Computed values

[WC] HfGeSi2O8 (I-4m2): effective mass of electrons = 0.37 m_e
[DFT-PBEsol] ordered Mg3As0.5P1.5 (R-3m): effective mass of electrons = 0.29 m_e